r2SCAN gives Ti3O (010) in Cmmm a surface energy of 2.05 J/m2. r2SCAN gives cubic perovskite VSrO3 a density of 5.47 g/cm³, a cohesive energy of 6.02 eV/atom and a states at Fermi level of 0.275 per eV per atom. r²SCAN+rVV10 predicts that SnS2 (110) in Imma has a surface energy of 0.25 J/m2. r2SCAN gives Y2Se3 in C2/m a shear modulus of 30 GPa and a Young's modulus of 73 GPa. a fit to the RPA's screening (on r²SCAN's bands) gives CdAl4P4Se in R3m an inverse range of the screening of 1.20 Å⁻¹. r2SCAN gives Zn8Mg63GeN48 in P3 a volume of 12.4 Å³/atom. r2SCAN gives ThAl2SrO6 in I4/mmm a volume of 10.8 Å³/atom. HSE06 gives ZrCe3O8 in Pm-3m a theoretical least direct gap of 3.58 eV. r2SCAN gives Lu5Si3C (11-21) in P63/mcm a surface energy of 1.43 J/m2. r2SCAN predicts that Cr5B6 in Cmmm has a volume of 8.1 Å³/atom. r2SCAN predicts that Fe2YSi3 in P-3m1 has a shear modulus of 84 GPa and a Young's modulus of 208 GPa. HSE06 gives neutral V_O in NbHfLaO6 in Pna21 a change of the net moment by a vacancy of 0.00 μB. r2SCAN gives Al3Nb2MgSc in P-6m2 a shear modulus of 77 GPa and a Young's modulus of 188 GPa. r²SCAN+rVV10 predicts that defect chalcopyrite Ga2ZnSe4 has a net moment of 0.00 μB/atom. r²SCANh gives Cu3NbPo4 in P-43m a theoretical least direct gap of 1.87 eV, a density of 8.17 g/cm³ and an energy above competing phases of -43 meV/atom. r²SCAN+rVV10 predicts that MnKO4 in Pnma has a net moment of 0.00 μB/atom. r²SCAN+rVV10 predicts that Cd3HgO2F4 in Ibca has a net moment of 0.00 μB/atom. r2SCAN predicts that V16N17 in P1 (remark: the magnetic order is undecided) has a largest atomic moment of 0.16 μB, a magnetisation of 0.03 T, a size of the spin polarisation at Fermi level of 1 % and a lead of parallel spins over the best other order of -1 meV per magnetic atom. r²SCAN+U gives InCrO3 in P21/c a density of 6.34 g/cm³. r2SCAN gives the (001) surface of Cs2KYH6 in P21 an ionization energy of 3.87 eV. r2SCAN gives ordered Ta0.75Nb0.25As in Pmm2 an energy of formation of -0.68 eV/atom. r²SCAN+rVV10 predicts that CsPt3CdIn4 in P-4m2 (remark: with spin-orbit coupling) has an energy above competing phases of 41 meV/atom. r²SCAN+rVV10 predicts that the (10-11) surface of SrSn2Bi in R-3m has a work function of 3.29 eV. r2SCAN predicts that Pt8Ag14F in P3m1 has a net moment of 0.00 μB/atom. r2SCAN predicts that FeWSi in Pnma has an energy of formation of -0.17 eV/atom. r2SCAN gives Mo3Te4 in R-3 a net moment of 0.00 μB/atom. r²SCAN+rVV10 gives Hf2CaSrO6 (01-12) in R3 (remark: may be polar) a surface energy of 1.58 J/m2. HSE06 gives BeAg2SiSe4 in Pc a theoretical band gap of 2.55 eV. r2SCAN gives Pt2Nb (051) in Immm a surface energy of 2.42 J/m2. r²SCAN+rVV10 predicts that Zr6Te5 in Amm2 has a net moment of 0.00 μB/atom. r2SCAN predicts that ThLa22SrOTe47 (001) in P1 has an adsorption energy of H by r2SCAN of 0.03 eV, an adsorption energy of NH2 by r2SCAN of -0.88 eV and an adsorption energy of H less that of NH2 by r2SCAN of 0.92 eV. r2SCAN gives MnV2B2 (211) in P4/mbm (spin-restricted) a surface energy of 3.63 J/m2.